{"formula": "YV2O6", "sg": "C2", "xc": "PBE+U", "maximum local spin moment [Bohr magnetons]": 0.990}
{"formula": "CrVMoO7", "sg": "P-1", "xc": "r2SCAN meta-GGA", "maximum local spin moment [Bohr magnetons]": 2.800}
{"formula": "LiVF4", "sg": "I41md", "case": "+3.6% biaxial strain in the (100) plane", "xc": "DFT (PBEsol)", "maximum local spin moment [Bohr magnetons]": 1.510, "elastic strain energy [meV atom⁻¹]": 10.77, "mean in-plane stress (negative in compression) [GPa]": 4.227}
{"formula": "Mg4Fe6O13", "sg": "Fmm2", "xc": "PBE+U", "maximum local spin moment [Bohr magnetons]": 4.200}
{"formula": "α-chromium sesquioxide", "case": "+2.25% strain applied along the [11-20] axis", "observed": "unstrained Cr2O3 (corundum, R-3c): ordered moment = 2.76 μB (for Cr)", "xc": "DFT (PBEsol)", "maximum local spin moment [Bohr magnetons]": 2.128, "elastic strain energy [meV atom⁻¹]": 2.706, "uniaxial stress σ (positive in tension) [GPa]": 4.245}
{"formula": "Sr4MnTaO8", "sg": "Cmmm", "xc": "PBE+U", "maximum local spin moment [Bohr magnetons]": 3.850}
{"formula": "Na7Co3V2O12", "sg": "C2", "xc": "r2SCAN meta-GGA", "maximum local spin moment [Bohr magnetons]": 2.650}
{"formula": "ZnCr2Se4", "sg": "Fd-3m", "case": "-2.4% strain applied along the [111] axis", "observed": "unstrained ZnCr2Se4 (Fd-3m): ordered moment = 3 μB (for Cr, 4.2 K)", "xc": "DFT (PBE)", "maximum local spin moment [Bohr magnetons]": 2.837, "elastic strain energy [meV atom⁻¹]": 3.868, "uniaxial stress σ (positive in tension) [GPa]": -2.256}
{"formula": "Mn3Cd3O8", "sg": "C2/m", "case": "+1.5% strain applied along the [010] axis", "xc": "DFT-LDA", "maximum local spin moment [Bohr magnetons]": 3.832}
{"formula": "LaCo10Ga3", "sg": "Fmm2", "xc": "DFT (PBE)", "maximum local spin moment [Bohr magnetons]": 1.620}
{"formula": "cubic SrVO3", "sg": "Pm-3m", "case": "spins alternating (001) planes", "xc": "DFT (PBEsol)", "remark": "doubtful", "maximum local spin moment [Bohr magnetons]": 0.143}
{"formula": "HfVS4", "sg": "P21/m", "xc": "r2SCAN meta-GGA", "maximum local spin moment [Bohr magnetons]": 1.169}
{"formula": "sodium ferrite", "sg": "C2/m", "case": "(001) plane strained biaxially by +2%, remaining dimensions unchanged", "observed": "unstrained NaFeO2 (β, Pna21): ordered moment = 4.2 μB (for Fe, 290 K)", "xc": "r2SCAN meta-GGA", "maximum local spin moment [Bohr magnetons]": 4.064}
{"formula": "Ca4Cr6MoO16", "sg": "Fmm2", "xc": "PBE+U", "maximum local spin moment [Bohr magnetons]": 2.860}
{"formula": "chromous orthosilicate", "sg": "Fddd", "case": "+1.5% strain applied along the [001] axis", "xc": "DFT-LDA", "maximum local spin moment [Bohr magnetons]": 3.508}
{"formula": "TiCoCl6", "sg": "R3", "xc": "r2SCAN+rVV10", "maximum local spin moment [Bohr magnetons]": 2.584}
{"formula": "Ag8CrO6", "sg": "P63cm", "xc": "PBE+U", "maximum local spin moment [Bohr magnetons]": 1.910}
{"formula": "MnPdF4", "sg": "Cmmm", "case": "lattice fixed to that of MnNiF4", "xc": "DFT (PBEsol)", "maximum local spin moment [Bohr magnetons]": 4.101}
{"formula": "MnZnO2", "sg": "Cm", "xc": "DFT (PBEsol)", "maximum local spin moment [Bohr magnetons]": 4.117}
{"formula": "Mn2BiCl", "sg": "P-6m2", "xc": "DFT (PBE)", "maximum local spin moment [Bohr magnetons]": 3.944}
{"formula": "NaCrRhO4", "sg": "Imma", "xc": "r2SCAN meta-GGA", "maximum local spin moment [Bohr magnetons]": 2.770}
{"formula": "Li3Gd2Os", "sg": "P63/mmc", "xc": "PBE+U", "maximum local spin moment [Bohr magnetons]": 7.000}
{"formula": "CrAlF5", "sg": "Immm", "case": "lattice fixed to that of CrGaF5", "xc": "DFT (PBEsol)", "maximum local spin moment [Bohr magnetons]": 3.512}
{"formula": "VBr3", "case": "sheet, +1.5% biaxial strain in its plane", "xc": "DFT (PBEsol)", "maximum local spin moment [Bohr magnetons]": 1.847}